- In-Zn-O in the amorphous phase (In:Zn at. ratio 5:1), O atom (of a hydroxyl; neighbours In at 2.17 Å (which has 6 O), In at 2.17 Å (5 O), In at 2.18 Å (5 O); H at 1.048 Å; 1.05 Å from the defect) at interstitial H (charge -1; as a hydroxyl; nearest metals In at 2.7 Å, In at 2.8 Å, In at 2.8 Å, In at 2.8 Å and In at 2.9 Å): r²SCAN (remark: such values missed their lab check; a learned potential made the glass; metals trap two of the electrons, and in HSE06 such forms are almost never as stable as charge +1; includes a lasting rearrangement of the glass) ¹⁷O quadrupole coupling constant (C_Q) -1.96 MHz, electric field gradient asymmetry parameter 0.49
- hydrogenated amorphous silicon carbonitride (SiCN:H) with 39% H (modelled as Si36N22C28H54), reaction Si-C + HF → Si-F + H-C of one molecule with one Si-C bond, at the bond with the lowest transition state found: PBE0-D3(BJ) on r2SCAN+rVV10 geometries (remark: barely checked against measurements; the glass is a bond-switching model; probably about 0.2 eV too low, to judge by coupled cluster on molecules) activation energy relative to the molecule's lowest-energy state next to the bond 0.64 eV
- AlN (P63mc), Te on N's site at the inversion domain boundary of the type IDB* on (10-10), charge +1: r²SCAN Bader charge on Te at the site closest to the fault plane -1.61 e, nearest-neighbour distance of Te at the site closest to the fault plane 2.367 Å, tellurium Bader net charge away from the fault (bulk-like site) -1.61 e, distance between Te and its closest neighboring atom, far from the fault 2.392 Å
- methylated amorphous SiO2 (a model of SiOCH), with 2.8 Si-CH3 and 1.4 OH per nm², carrying the product of Ru(chd)(CO)3 → Ru(chd)(CO)2* + CO, reaction Ru(chd)(CO)2* + H2 → Ru(chd)(CO)(H2)* + CO, 1.45 nm² cell, gas at 10 Pa: transition-state theory on r2SCAN+rVV10 (remark: not checked against measurements; an approximate top, which may be no true saddle; an unconfirmed saddle; one patch of a glass that a learned potential made; the slab may have a lower form; with estimated vibrations) log10 A (s⁻¹), reaction from the adsorbed state, 250 °C 9.8, base-10 logarithm of the unimolecular rate constant from the adsorbed state in s⁻¹ at 250 °C -4.4
- MoF6 on amorphous InGaZnO4 with 6.9 OH/nm², coverage 0.86 per nm², intact: r2SCAN+rVV10 (remark: one small patch, and a learned potential made the glass; the surface is metastable, as it has a lower form; at best metastable, as a reacted form is lower in r2SCAN+rVV10; a bond of the surface opens) shortest F-In bond length between adsorbate and surface 2.18 Å, shortest Mo-O bond length between adsorbate and surface 1.75 Å, shortest H-bond distance r(H···F), surface O-H donor 1.62 Å, maximum change in Mo–F bond length upon adsorption 0.260 Å
- tetragonal P42/nmc Hf0.5Zr0.5O2 with Sr substituting 3.12% of the cation sites and charge-compensating vacancies on 1.56% of the O sites, clamped to the polar phase's (001) plane at -3% biaxial strain, in its own lowest orientation, one quasi-random Zr16Hf15SrO63 cell: LDA (remark: not checked against measurements) shortest edge length of the pseudo-cubic unit cell 4.853 Å, middle pseudocubic lattice parameter 5.051 Å, largest pseudocubic lattice parameter 5.163 Å
- SiF2* dissociation into SiF* and F* on the Si-terminated C49-TiSi2(021) surface (a < c < b): optB88-vdW//rev-vdW-DF2 (remark: not checked against measurements) ΔrE for separately adsorbed species -0.02 eV
- reaction Al(CH3CH(CH2)CH3)3Cl* + Ti(N(CH3)2)2Cl* → Ti(CH3CH(CH2)CH3)(N(CH3)2)2Cl* + Al(CH3CH(CH2)CH3)2Cl* on Al-terminated Al3Ti(110): RPBE//rev-vdW-DF2 (remark: only an estimate, as no saddle converged) ETS − EIS, with the reactants adsorbed separately as the initial state 1.92 eV
- zincblende gallium arsenide, Ge(Ga), charge +1, no free-carrier scattering, 1e20 defects/cm³: r2SCAN + T-matrix and Boltzmann transport (remark: this method missed its lab check on dopants that give free carriers) LTC at 300 K with the defect modelled solely by its mass difference ΔM 42.5 W/(m·K)
- reaction Ru(CH2CHCHCH2)(PhEt)* → Ru(CH2CHCHCH2)* + PhEt* on Ru(0001) precovered with 0.6 PhEt per nm², 1.59 nm² cell, PhEt: ethylbenzene: harmonic transition-state theory on RPBE//rev-vdW-DF2 (remark: may be too fast, as any rise to the separated fragments isn't counted) log10(reaction probability per collision from the gas) at 300 °C, site blocking by the layer ignored -9.4
- gas-phase ion-pair formation e⁻ + LaCl3(NHMe2) → LaCl2(NHMe2)⁺ + Cl⁻ + e⁻: ωB97M-V//ωB97X-D3(BJ) (remark: not checked against measurements) 0 K thermochemical threshold energy 7.09 eV
- an O vacancy in amorphous In-Ga oxide (In:Ga = 1:5), mean over samples: r2SCAN + transition-state theory (remark: a learned potential made the glass; not checked against measurements) diffusion activation energy of the defect (charge state +2, 100–400 °C) 1.51 eV
- a-Si3N4 (4.3 F nm⁻², 4.3 NH nm⁻²), etch step (*N)3SiF + CHF3(g) → (*N)2SiF2 + *N(CHF2) (CHF3 breaking the Si-N back bond), at the Si that starts bonded to F at 1.58, N at 1.73, N at 1.77 and N at 1.80 Å, whose 1.73 Å bond breaks, 1.16 nm² cell: r2SCAN+rVV10 (remark: one patch of a glass that a learned potential made; one site of one small amorphous model; the surface is metastable, as it has a lower form) E_HOMO (slab, before reaction, vs. vacuum) -6.24 eV, E_LUMO (slab, before reaction, vs. vacuum) -2.20 eV, outward dipole moment of the cell at the TS relative to the unreacted surface 0.39 e Å, Hirshfeld (stockholder) charge of the reacting nitrogen atom in the activated complex -0.34 e
- O-deficient, Co-doped monoclinic HfO2 (P21/c), 6.25% of cation sites holding Co and 3.12% of O sites empty for charge neutrality, stress-free, one quasi-random Hf30Co2O62 cell: GGA-PBEsol (remark: not checked against measurements) ΔE vs. Pca2_1 -65.3 meV per formula unit
- B–O bond cleavage in B(OH)F-OSi(OH)3 (a borosilicate glass cluster model) by HF in aqueous solution, 3 further explicit waters, etchant at 1 mol/L, associative path: r2SCAN-D4/SMD//B3LYP-D4 (remark: this method missed its lab check; the change with temperature is unreliable) log10 k (Eyring, per bond, k in s⁻¹, 80 °C, 1 M etchant) 5.9
- bare NiSi(010), in the setting Pnma, whose b is the shortest axis, surface Si atom (bonded to 4 Ni and Si, and to C of the adsorbate; 0.1 Å above the adsorbate-free surface's top heavy atom) beside reacted EtCOOH (split into C3H5O (on Ni and Si) and OH (on Si)), coverage 0.89 per nm²: r2SCAN+rVV10 (remark: the thin slab distorts; the surface is metastable, as it has a lower form; other products may be lower) shortest Si–Ni bond length 2.24 Å, longest Si–Ni bond length 2.50 Å, interatomic distance between bonded Si atoms 2.58 Å, interatomic distance of the Si-C bond (substrate to adsorbate) 1.86 Å